First-principles data

| formula | space group | case | functional | remark | result |
|---|---|---|---|---|---|
| Mn₃Sn₂ | R3̄m | (101̄1) slab, 4.5 Å film | DFT (PBEsol) | not the ground state; doubtful: the cells may be in different spin or electronic states, so their differences needn't come from the stated change | spin polarisation near the Fermi level -22.92 %; maximum local spin moment 2.666 μB |
| normal spinel nickel aluminum oxide | - | Co-on-Ni substitution (Co_Ni), 12.5% Co | DFT (r2SCAN) | - | spin polarisation near the Fermi level -100 %; total spin magnetic moment of the cell 17 μB; maximum local spin moment 2.543 μB |
| CoGaIrSc | F4̄3m | (110) slab, 10.7 Å film | DFT (LDA) | doubtful | spin polarisation near the Fermi level -3.84 % |
| Al₄Cu₅Ni | P3m1 | Sn-on-Al substitution (Sn_Al) (site 1 of 4), 25% Sn | HSE12s | - | spin polarisation near the Fermi level -6.08 % |
| PVS4 | P-1 | neutral V vacancy, 36-atom cell | r²SCAN+D3(BJ) | doubtful: the cells may be in different spin or electronic states, so their differences needn't come from the stated change | spin polarisation near the Fermi level 15.93 %; total spin magnetic moment of the cell 2.881 μB; maximum local spin moment 0.984 μB |
| CoCr₃Nb₂ | R3̄m | Fe-on-Co substitution (Fe_Co), 1 in 4 | GAM | - | spin polarisation near the Fermi level 0.33 %; maximum local spin moment 2.448 μB |
| Ni₄Pd₃ | R3m | Mn-on-Ni substitution (Mn_Ni) (site 4 of 4), 25% Mn | DFT (PBEsol) | - | spin polarisation near the Fermi level -37.60 % |
| Ga₂Mg₆Mn | P6̄2m | (101̄0) slab, 13.9 Å film | DFT (PBEsol) | not the ground state; doubtful | spin polarisation near the Fermi level -37.29 % |
| Cd₂EuSb₂ | P3̄m1 | (0001) slab, 14.9 Å film | MS-B86bl | - | spin polarisation near the Fermi level 96.93 %; maximum local spin moment 6.637 μB |
| NiRh₃ | I4/mmm | (100) slab, 7.4 Å film | DFT (PBEsol) | doubtful | spin polarisation near the Fermi level -8.48 % |
| AlCo₂Si | - | slab model of the (110) surface, about 8 Å thick (on the ordered crystal's own axes), with In for the outermost Al | DFT (r2SCAN) | doubtful | spin polarisation near the Fermi level -24.26 % |
| In₂NiPd₉ | P4/mmm | - | hybrid DFT (HSE06) | doubtful | spin polarisation near the Fermi level -24.99 %; maximum local spin moment 1.049 μB |
| MnNiSn | F4̄3m | (110) slab, 6.1 Å film | DFT (PBEsol) | doubtful | spin polarisation near the Fermi level -28.63 % |
| C₃Ti₂V₂ | C2/m | (001) slab, 9.9 Å film | DFT (r2SCAN) | - | spin polarisation near the Fermi level 28.20 %; maximum local spin moment 1.031 μB |
| vanadium sesquisulfide (V₂S₃) | R3̄c | (112̄0) slab, 11.2 Å film | DFT (r2SCAN) | - | spin polarisation near the Fermi level 99.86 %; maximum local spin moment 1.942 μB |
| Cu₂P₂U | P3̄m1 | (112̄0) slab, 3.8 Å film | DFT (PBEsol) | - | spin polarisation near the Fermi level 93.55 % |